monoclinic HfO2 (space group P21/c), N on O's site next to Sc on Hf's site, charge +1, spin 1/2, on the O site with 3 Hf at a mean 2.08 Å, about C1 symmetry, nucleus: Sc with 6 O at 2.05 to 2.26 Å and 1 N at 2.13 Å, part of the defect, 2.13 Å from the atom with the most spin by hybrid DFT (HSE06) (remark: not checked against measurements) → CQ(⁴⁵Sc) 21.7 MHz, quadrupole asymmetry parameter 0.53